Simulation summary

When a Mo atom (bonded to 2 O and 2 Cl) of intact adsorbed MoO2Cl2 on bare Si(100) p(2×2) surface with tilted dimers (coverage 0.85 per nm²) is calculated with r2SCAN on r2SCAN+rVV10 geometries (remark: at best metastable, as a reacted form is lower; less sure, as electrons probably drifted into a level that the hole pulls down), the atoms-in-molecules (AIM) charge on Mo with the core vacancy present and its charge counted is 1.70 e, the site-resolved Mo spin moment after core-hole creation is 2.10 Bohr magnetons and the Bader electrons gained by the adsorbate upon core-hole creation (overestimates the charge transfer) is 0.89. We ran r2SCAN on Mo at the Ni position (Mo_Ni) in nickel disilicide (No. 225) and found that its Mo Bader charge is -0.30 e, its local magnetic moment on Mo is 0 Bohr magnetons, its V_rel is 7.5 Å³ and its shortest Mo-Si interatomic distance is 2.42 Å. We ran r2SCAN on r2SCAN+rVV10 geometries on a Mo atom (in F5Mo; bonded to 5 F, and to Pt of the surface) of the adsorbed product of the step MoF6 → MoF5* + F* on bare Pt(111) (coverage 0.94 per nm²) (remark: the program warned about the relaxation's electronic state; the product may have lower forms) and found that its ground-state QTAIM charge of Mo is 2.80 e, its atoms-in-molecules (AIM) charge on Mo with the core vacancy present and its charge counted is 2.35 e and its Bader electrons gained by the adsorbate upon core-hole creation (overestimates the charge transfer) is 1.21. When an extra Mo atom in amorphous Y2O3 (charge +4, mean over cells' lowest sites) is calculated with r2SCAN (remark: a learned potential made the glass), the net Bader charge of Mo is 2.15 e and the total spin moment of the cell is 2 Bohr magnetons. We ran r2SCAN on C at the S position complexed with Re at the Mo position (C_S–Re_Mo) in 2H-moly disulfide (No. 194) (2H polytype, at the measured lattice, charge -1) and found that its q_Bader(Mo) averaged over 2 atoms 2.4 Å from the defect center is 1.32 e, its net Bader charge of one sulfur atom located 2.4 Å from the centre of the defect is -0.58 e, its q_Bader(S) averaged over 2 atoms 2.6 Å from the defect center is -0.60 e, its q_Bader(S) averaged over 2 atoms 3.2 Å from the defect center is -0.61 e, its q_Bader(Mo) averaged over 2 atoms 3.3 Å from the defect center is 1.28 e and its q_Bader(S) averaged over 2 atoms 3.4 Å from the defect center is -0.65 e.